[PBE+D3(BJ)] HgZnS2 [P3m1]: hole eff. mass (directional harmonic avg.) = 0.199 m0, G_H = 20.83 GPa, polycrystalline Young's modulus (Hill) = 56.32 GPa, elastic modulus C11 = 86.05 GPa, elastic modulus C12 = 48.76 GPa
[DFT (PBE)] InScO3 [C2/m]: hole eff. mass (directional harmonic avg.) = 2.734 m0
[revPBE+D3(BJ)] cesium strontium chloride [P1] (remark: doubtful): hole eff. mass (directional harmonic avg.) = 2.344 m0
[TPSS] ordered Cs₀.₅Rb₀.₅H [P4/mmm]: hole eff. mass (directional harmonic avg.) = 0.801 m0
[DFT (PBEsol)] tetragonal calcium titanium trioxide, -3% uniaxial deformation along [110]: hole eff. mass (directional harmonic avg.) = 0.651 m0
[PBE+D3(BJ)] GaInSSe [R3m], +1.5% uniaxial deformation along [112̄0]: hole eff. mass (directional harmonic avg.) = 0.225 m0, strain energy E_s = 1.178 meV atom⁻¹, uniaxial stress σ (positive in tension) = 1.047 GPa
[BLYP] LiNbO3-type manganese metatitanate, at 4 GPa (remark: doubtful): hole eff. mass (directional harmonic avg.) = 4.667 m0
[DFT (PBEsol)] ditantalum pentoxide [Pmm2], (001) biaxial strain, ε = +2.4%: hole eff. mass (directional harmonic avg.) = 1.868 m0, strain energy E_s = 16.56 meV atom⁻¹, mean in-plane stress σ_∥ (positive = tensile) = 9.263 GPa
[r2SCAN meta-GGA] titanium orthosilicate [I4₁md]: hole eff. mass (directional harmonic avg.) = 1.624 m0
[DFT-LDA] theta-aluminum(III) oxide [C2/m], -0.8% uniaxial deformation along [010]: hole eff. mass (directional harmonic avg.) = 3.810 m0, strain energy E_s = 0.737 meV atom⁻¹, uniaxial stress σ (positive in tension) = -2.952 GPa
[GFN1-xTB (tight binding)] h-BN [P63/mmc], +2% uniaxial strain along [11-20], other dimensions held (remark: doubtful): hole eff. mass (directional harmonic avg.) = 1.276 m0
[DFT (PBEsol)] ScLaBr₄Cl₂ [Pm], -1.5% uniaxial deformation along [001] (remark: doubtful): hole eff. mass (directional harmonic avg.) = 1.521 m0
[DFT (PBEsol)] InGaB₂N₄ [Cm]: hole eff. mass (directional harmonic avg.) = 0.686 m0
[DFT (PBE)] cubic perovskite magnesium zirconium trioxide (remark: doubtful): hole eff. mass (directional harmonic avg.) = 1.624 m0
[r²SCAN+D3(BJ)] CdCs₂F₂Cl₂ [P4/mmm]: hole eff. mass (directional harmonic avg.) = 1.156 m0
[DFT (PBEsol)] AgK₅S₃ [P6̄2m] (remark: doubtful): hole eff. mass (directional harmonic avg.) = 4.007 m0
[rev-vdW-DF2] GaB3N3As [Cm]: hole eff. mass (directional harmonic avg.) = 0.387 m0
[DFT (PBE)] In3GaO6 [R3] (remark: doubtful): hole eff. mass (directional harmonic avg.) = 1.688 m0
[PBE+D3(BJ)] GaIn₃Se₂S₂ [P3m1], (0001) biaxial strain, ε = +3% (remark: doubtful: the gap is so narrow that the bands may be inverted): hole eff. mass (directional harmonic avg.) = 0.283 m0
[PBE+D3(BJ)] SnRbCsBr₆ [F4̄3m] (remark: doubtful): hole eff. mass (directional harmonic avg.) = 1.154 m0
[DFT (PBE)] AlIn₃Sc₂N₆ [Fmmm], +0.75% [010]/[001] shear strain (remark: doubtful: the k-points may have missed a band edge, or a crossing of bands): hole eff. mass (directional harmonic avg.) = 0.604 m0
[rev-vdW-DF2] W2Se3Te [P3m1], -1% uniaxial strain along [11-20]: hole eff. mass (directional harmonic avg.) = 1.086 m0, strain energy E_s = 1.216 meV atom⁻¹, uniaxial stress σ (positive in tension) = -1.756 GPa
[PBE+D3(BJ)] Al2PAs [Pmn21] (remark: doubtful): hole eff. mass (directional harmonic avg.) = 0.449 m0
[r2SCAN meta-GGA] ordered AlSb₀.₂₅As₀.₇₅ [P4̄3m]: hole eff. mass (directional harmonic avg.) = 0.226 m0